With r²SCAN+rVV10, we obtain for the reaction Hf(NMe2)4 → HfC8H24N4(H)* (in which the surface's O-H bond parts, with what it took from the surface in brackets; Hf(NMe2)4 = tetrakis(dimethylamido)hafnium) at a full inhibitor layer of acetylacetone (enol) (bound by Hacac + OH* → C5H7O2* + H2O; 3.3 per nm²) on a-HfO2 slab with 6.7 surface OH per nm² (supercell area of 1.19 nm²) (remark: not checked against measurements; one patch of a glass that a learned potential made) a transition-state energy (relative to the separated reactants) of 0.26 eV, an activation barrier (from the adsorbed state) of 1.00 eV, a shift of the transition-state energy by the inhibitor (inhibited less uninhibited surface, each at its best site) of 2.71 eV and a reaction energy (from the separated reactants to the adsorbed products) of -0.53 eV.

Calculations on the reaction Mo(MeCp)(CO)2(NO) → O* + C8H7MoNO2* (Mo(MeCp)(CO)2(NO) = dicarbonyl(methylcyclopentadienyl)(nitrosyl)molybdenum) at a full inhibitor layer of (dimethylamino)trimethylsilane (bound by SiMe3(NMe2) → SiC5H14N* + ½ H2; 2.0 per nm²) on W (110), bare (supercell area of 1.48 nm²) with optB88-vdW//r²SCAN+rVV10 (remark: not checked against measurements; the inhibitors move aside, over an unknown barrier; the top may be a constrained point on the way into the layer) yield a transition-state energy (relative to the separated reactants) of -0.07 eV.

Calculations on the reaction [C5H7O2]* + Hf(NO3)4 → NO3* + [C5H7O2]Hf(NO3)3 at a full inhibitor layer of acetylacetone (enol) (bound by Hacac + NH2* → C5H7O2* + NH3; 3.4 per nm²) on NH2/NH-terminated amorphous Si3N4 (4.3 NH2/nm², 4.3 NH/nm²) (supercell area of 1.16 nm²) with ωB97M-V//r²SCAN+rVV10 (remark: not checked against measurements; a higher saddle may lie on the way; from a constrained structure, not a true saddle; its edge-sharing tetrahedra may be unusually reactive; one patch of a glass that a learned potential made; the slab has a lower form) yield a transition-state energy (relative to the separated reactants) of 2.71 eV and an activation barrier (from the adsorbed state) of 4.32 eV.

With rev-vdW-DF2//r²SCAN+rVV10, we obtain for the reaction [CH3S]* + MoCl5 → Cl* + [CH3S]MoCl4 at a full inhibitor layer of methanethiol (bound by MeSH + OH* → CH3S* + H2O; 4.5 per nm²), less one molecule per cell, on a-Al2O3 slab with 7.2 surface OH per nm² (supercell area of 1.11 nm²) (remark: not checked against measurements; an unconfirmed saddle; one patch of a glass that a learned potential made; the slab has a lower form) a transition-state energy (relative to the separated reactants) of -1.17 eV and an activation barrier (from the adsorbed state) of 0.35 eV.

Calculations on the reaction OH* + iPrOH → OiPr* + H2O (iPrOH = isopropanol) on amorphous SiO2 with 4.1 OH per nm² (1.45 nm² cell) with ωB97M-V//r²SCAN+rVV10 with a CCSD(T) cluster correction (remark: r2SCAN+rVV10 missed its lab check on barriers; one patch of a glass that a learned potential made; the slab has a lower form) yield a transition-state energy (relative to the separated reactants) of 0.59 eV.

Calculations on the reaction [C6H6N]* + Hf(OtBu)4 → OtBu* + [C6H6N]Hf(OtBu)3 (Hf(OtBu)4 = tetrakis(tert-butoxo)hafnium) at a full inhibitor layer of aniline (bound by aniline → C6H6N* + ½ H2; 5.4 per nm²), less one molecule per cell, on bare Cu(111) (1.48 nm² cell) with rev-vdW-DF2//r²SCAN+rVV10 (remark: not checked against measurements; a higher saddle may lie on the way; a surface atom is drawn up, over an unknown barrier; an inhibitor lifts off the surface, over an unknown barrier; an unconfirmed saddle) yield a transition-state energy (relative to the separated reactants) of 2.01 eV and an activation barrier (from the adsorbed state) of 2.74 eV.

With optB88-vdW//r²SCAN+rVV10, we obtain for the reaction MoOCl4 → MoOCl3* + Cl* at a full inhibitor layer of pyridine (bound by pyridine → C5H4N* + ½ H2; 4.6 per nm²), less one molecule per cell, on Mo (110), bare (supercell area of 1.54 nm²) (remark: not checked against measurements; from a constrained structure, not a true saddle; the inhibitors move aside, over an unknown barrier) a transition-state energy (relative to the separated reactants) of -3.16 eV.

Calculations on the reaction RuCpEt(CO)2 → Ru(C5H5)Et(CO)* + CO* (RuCpEt(CO)2 = dicarbonyl(cyclopentadienyl)(ethyl)ruthenium) at a full inhibitor layer of aniline (bound by aniline → C6H6N* + ½ H2; 1.9 per nm²) on Ru (0001), bare (supercell area of 1.57 nm²) with r²SCAN+rVV10 (remark: not checked against measurements; the inhibitors move aside, over an unknown barrier) yield a transition-state energy (relative to the separated reactants) of -1.90 eV, an activation barrier (from the adsorbed state) of 0.04 eV, a shift of the transition-state energy by the inhibitor (inhibited less uninhibited surface, each at its best site) of 1.27 eV and a reaction energy (from the separated reactants to the adsorbed products) of -2.18 eV.

With optB88-vdW//r²SCAN+rVV10, we obtain for the reaction O-H* + MoO2Cl2 → O-MoO2Cl* + HCl at a full inhibitor layer of acetic acid (bound by AcOH + OH* → C2H3O2* + H2O; 4.1 per nm²), less one molecule per cell, on amorphous TiO2 with 4.1 OH per nm² (1.46 nm² cell) (remark: not checked against measurements; one patch of a glass that a learned potential made) a transition-state energy (relative to the separated reactants) of -0.30 eV, an activation barrier (from the adsorbed state) of 0.69 eV, a shift of the transition-state energy by the inhibitor (inhibited less uninhibited surface, each at its best site) of 0.48 eV, a reaction energy (from the separated reactants to the adsorbed products) of -0.78 eV and a reaction energy (from the separated reactants to the separated products) of -0.46 eV.

With rev-vdW-DF2 on r²SCAN+rVV10 geometries, we obtain for the reaction Hf-O + H2 → Hf-H + H-O of one molecule with one Hf-O bond in amorphous-phase HfSiO4 (single 2.1 Å bond picked for low TS energy, attacked Hf 5-fold coordinated by O, leaving O 3-fold coordinated by Hf with its other bonds at 97° and 108° to this one) (remark: barely checked against measurements; a learned potential made the glass; probably about 0.2 eV too low, to judge by coupled cluster on molecules; the search is unsure in glasses with a metal; the attacked bond doesn't fully break) a transition-state energy (relative to the free gas and the empty glass) of 1.00 eV and an activation barrier (from the molecule's lowest state beside the bond) of 1.00 eV.

Calculations on the reaction MoO2Cl2 → MoO2Cl* + Cl* at a full inhibitor layer of butanethiol (bound by BuSH + OH* → C4H9S* + H2O; 5.2 per nm²), less one molecule per cell, on amorphous InGaZnO4 with 6.9 OH per nm² (1.16 nm² cell) with optB88-vdW//r²SCAN+rVV10 (remark: not checked against measurements; one patch of a glass that a learned potential made; the slab has a lower form; the top may be a constrained point on the way into the layer) yield a transition-state energy (relative to the separated reactants) of -0.61 eV.

With rev-vdW-DF2 on r²SCAN+rVV10 geometries, we obtain for the reaction Si-Si + H2 → Si-H + H-Si of one molecule with one Si-Si bond in Si40C44H60 model of a-SiC:H at 42 at% H (at one 2.49 Å bond picked for a low product, with the attacked Si bonded to 3 C and 1 Si, and the leaving Si to 1 H, 2 C and 1 Si at angles of 96°, 107° and 119° to the bond) (remark: barely checked against measurements; the glass is a bond-switching model; other bonds change too; probably about 0.2 eV too low, to judge by coupled cluster on molecules) a transition-state energy (relative to the free gas and the empty glass) of 2.02 eV and an activation barrier (from the molecule's lowest state beside the bond) of 0.81 eV.

Calculations on the reaction Mo(cht)(CO)3 → C10H7MoO3* + H* (by C-H scission, on the surface's metal atoms; Mo(cht)(CO)3 = tricarbonyl(cycloheptatriene)molybdenum) at a full inhibitor layer of butanal (bound by butanal → C4H7O* + ½ H2; 5.6 per nm²) on bare TiN(100) (1.78 nm² cell) with rev-vdW-DF2//r²SCAN+rVV10 (remark: not checked against measurements; a higher saddle may lie on the way) yield a transition-state energy (relative to the separated reactants) of 3.62 eV and a shift of the transition-state energy by the inhibitor (inhibited less uninhibited surface, each at its best site) of 3.79 eV.

Calculations on the reaction Si-N + H2O → Si-OH + H-N of one molecule with one Si-N bond in amorphous-phase Hf2Si2O5N2 (at one 1.69 Å bond picked as typical, with the attacked Si bonded to 3 O and 1 N, and the leaving N to 2 Si and 1 Hf at angles of 121° and 139° to the bond) with rev-vdW-DF2 on r²SCAN+rVV10 geometries (remark: barely checked against measurements; a learned potential made the glass; probably about 0.2 eV too low, to judge by coupled cluster on molecules; the search is unsure in glasses with a metal; the attacked bond doesn't fully break) yield a transition-state energy (relative to the free gas and the empty glass) of 2.03 eV.

Calculations on the reaction MoO2Cl2 → MoO2Cl* + Cl* on Ir (111), bare (supercell area of 1.02 nm²) with optB88-vdW//r²SCAN+rVV10 (remark: r2SCAN+rVV10 missed its lab check on barriers; a higher saddle may lie on the way) yield a transition-state energy (relative to the separated reactants) of -1.81 eV and a largest barrier from a minimum on the path itself of 0.04 eV.

Calculations on the reaction Ru(PhEt)(Et-chd) → Ru(PhEt)* + Et-chd (Ru(PhEt)(Et-chd) = (1-ethyl-1,4-cyclohexadiene)(ethylbenzene)ruthenium) on amorphous WO3 with 4.1 OH per nm² (a model of tungsten's native oxide) (1.46 nm² cell) with r²SCAN+rVV10 (remark: this method missed its lab check on barriers; a lower path may exist; from a constrained structure, not a true saddle; may be too low, as electrons probably enter the slab's coarsely sampled conduction band; one patch of a glass that a learned potential made) yield a transition-state energy (relative to the separated reactants) of -0.16 eV.

Calculations on the reaction Mo(MeCp)(CO)2(NO) → O* + C8H7MoNO2* (Mo(MeCp)(CO)2(NO) = dicarbonyl(methylcyclopentadienyl)(nitrosyl)molybdenum) on clean (001) surface of C54-TiSi2 (supercell area of 1.57 nm²) with optB88-vdW//r²SCAN+rVV10 (remark: r2SCAN+rVV10 missed its lab check on barriers; other bonds change too; the slab has a lower form) yield a transition-state energy (relative to the separated reactants) of -4.13 eV.

Calculations on the reaction Ta-O + HF → Ta-F + H-O of one molecule with one Ta-O bond in amorphous-phase Ta2O5 (for one representative 2.07 Å Ta–O bond, attacked Ta coordinated by 6 O, leaving O by 3 Ta, at 106° and 106° to the breaking bond) with PBE0-D3(BJ) on r²SCAN+rVV10 geometries (remark: barely checked against measurements; a learned potential made the glass; other bonds change too; probably about 0.2 eV too low, to judge by coupled cluster on molecules; the search is unsure in glasses with a metal; the attacked bond doesn't fully break; a higher saddle may lie on the way) yield a transition-state energy (relative to the free gas and the empty glass) of 1.58 eV and an activation barrier (from the molecule's lowest state beside the bond) of 1.69 eV.

Calculations on the reaction Si-C + NH3 → Si-NH2 + H-C of one molecule with one Si-C bond in amorphous SiOCN containing 11 atomic percent hydrogen (modeled as Si40O40N18C10H14) (single typical site: bond length 1.84 Å, Si under attack with 1 O and 3 C neighbors, departing C with 2 H and 2 Si neighbors and angles to the bond of 105°, 109° and 114°) with r²SCAN+rVV10 (remark: barely checked against measurements; the glass is a bond-switching model; probably about 0.2 eV too low, to judge by coupled cluster on molecules) yield a transition-state energy (relative to the free gas and the empty glass) of 2.51 eV.

Calculations on the reaction MoCl5 → MoCl4* + Cl* at a full inhibitor layer of aniline (bound by aniline → C6H6N* + ½ H2; 3.4 per nm²), less one molecule per cell, on bare WC(0001), ending in W (supercell area of 0.88 nm²) with optB88-vdW//r²SCAN+rVV10 (remark: not checked against measurements; from a constrained structure, not a true saddle; the true top may be higher) yield a transition-state energy (relative to the separated reactants) of -3.23 eV and an activation barrier (from the adsorbed state) of 0.36 eV.

Calculations on the reaction HfCl4 → HfCl3* + Cl* at a full inhibitor layer of acetic acid (bound by AcOH + OH* → C2H3O2* + H2O; 3.8 per nm²), less one molecule per cell, on disordered RuO2 adlayer on Ru(0001) with surface OH coverage of 3.8 per nm² (model of native RuOx on Ru) (supercell area of 1.57 nm²) with optB88-vdW//r²SCAN+rVV10 (remark: not checked against measurements; its electronic state is in doubt; one patch of a glass that a learned potential made; the reference layer relaxed to a lower form) yield a transition-state energy (relative to the separated reactants) of -1.31 eV, an activation barrier (from the adsorbed state) of 0.39 eV, a shift of the transition-state energy by the inhibitor (inhibited less uninhibited surface, each at its best site) of 0.55 eV and a reaction energy (from the separated reactants to the adsorbed products) of -1.30 eV.

Calculations on the reaction Si-O + H2 → Si-H + H-O of one molecule with one Si-O bond in organosilicate glass (SiCOH) with CH2 as a quarter of its bridges (modelled as Si32C16O48H32) (at one 1.63 Å bond picked for a low transition state, with the attacked Si bonded to 3 O and 1 C, and the leaving O to 2 Si at an angle of 127° to the bond) with rev-vdW-DF2 on r²SCAN+rVV10 geometries (remark: barely checked against measurements; the glass is a bond-switching model; probably about 0.2 eV too low, to judge by coupled cluster on molecules; the highest of 2 saddles) yield a transition-state energy (relative to the free gas and the empty glass) of 2.30 eV and an activation barrier (from the molecule's lowest state beside the bond) of 2.37 eV.

With PBE0-D3(BJ) on r²SCAN+rVV10 geometries, we obtain for the reaction Sr-O + H2O → Sr-OH + H-O of one molecule with one Sr-O bond in amorphous-phase SrTiO3 (search over bonds of this kind, lowest result) (remark: barely checked against measurements; a learned potential made the glass; probably about 0.2 eV too low, to judge by coupled cluster on molecules; the search is unsure in glasses with a metal; the attacked bond doesn't fully break) a transition-state energy (relative to the free gas and the empty glass) of -1.02 eV.

Calculations on the reaction Si-CH3 + HF → Si-F + CH4 of one molecule with one Si-CH3 bond in OSG network (SiCOH) of composition Si22C22O33H66 with as many CH3 groups as silicon atoms (attack on Si bonded to 2 O and 2 C, cleaving one 1.85 Å bond to C that carries 3 H and 1 Si, at 111°, 111° and 113° to that bond, site chosen for low TS energy) with r²SCAN on r²SCAN+rVV10 geometries (remark: barely checked against measurements; the glass is a bond-switching model; probably about 0.2 eV too low, to judge by coupled cluster on molecules) yield a transition-state energy (relative to the free gas and the empty glass) of 1.36 eV and an activation barrier (from the molecule's lowest state beside the bond) of 1.75 eV.

With optB88-vdW//r²SCAN+rVV10, we obtain for the reaction OH* + aniline → NHPh* + H2O on hydroxylated hexagonal La2O3(0001) (10.0 OH/nm²) (supercell area of 1.20 nm²) (remark: r2SCAN+rVV10 missed its lab check on barriers; the slab has a lower form; the surface has many forms, and lower ones may exist) a transition-state energy (relative to the separated reactants) of -0.71 eV.

With rev-vdW-DF2//r²SCAN+rVV10, we obtain for the reaction Hf(NMe2)4 → Hf(NMe2)3* + NMe2* (Hf(NMe2)4 = tetrakis(dimethylamido)hafnium) at a full inhibitor layer of aniline (bound by aniline → C6H6N* + ½ H2; 4.3 per nm²), less one molecule per cell, on bare NiAl(110) slab (supercell area of 0.92 nm²) (remark: not checked against measurements; a structure isn't fully relaxed; a surface atom is drawn up, over an unknown barrier; from a constrained structure, not a true saddle) a transition-state energy (relative to the separated reactants) of 1.95 eV and a shift of the transition-state energy by the inhibitor (inhibited less uninhibited surface, each at its best site) of 3.37 eV.

With r²SCAN+rVV10, we obtain for the reaction Si-O + HF → Si-F + H-O of one molecule with one Si-O bond in amorphous-phase Si4O5N2 (attack at the Si of one SiO3N1 unit, 1.64 Å bond picked for low saddle-point energy, leaving O shared by 2 Si with a bridging angle of 94°) (remark: barely checked against measurements; a learned potential made the glass; probably about 0.2 eV too low, to judge by coupled cluster on molecules) a transition-state energy (relative to the free gas and the empty glass) of 0.10 eV and an activation barrier (from the molecule's lowest state beside the bond) of 0.64 eV.

Calculations on the reaction Si-CH3 + H2O → Si-OH + CH4 of one molecule with one Si-CH3 bond in a-SiCN:H with 39 at.% H (modeled as Si36N22C28H54) (attack on Si bonded to 3 N and 1 C, cleaving one 1.86 Å bond to C that carries 3 H and 1 Si, at 109°, 112° and 113° to that bond, site chosen for low TS energy) with PBE0-D3(BJ) on r²SCAN+rVV10 geometries (remark: barely checked against measurements; the glass is a bond-switching model; probably about 0.2 eV too low, to judge by coupled cluster on molecules) yield a transition-state energy (relative to the free gas and the empty glass) of 1.59 eV and an activation barrier (from the molecule's lowest state beside the bond) of 1.94 eV.